[r2SCAN+rVV10] a single Ru adatom at a B step (with a triangular microfacet) of Au(111) (remark: this method missed its lab check on barriers; the adatom is metastable, as it's lower once it enters or rearranges the surface; a lower route may have been missed): step-descent barrier by hopping, from the upper step edge = 0.555 eV
[r2SCAN+rVV10] a single Os adatom at an A step (with a square microfacet) of Os(0001) (remark: this method missed its lab check on barriers): step-descent barrier by hopping, from the upper step edge = 1.067 eV, excess energy of the hop-down transition state over the terrace-hop transition state = -0.061 eV